Simulation summary

Q: What does revPBE give for NaCl-type LaSb (remark: doubtful)?
A: The average DOS within approximately ±0.2 eV of the Fermi level is 0.126 states/eV per atom.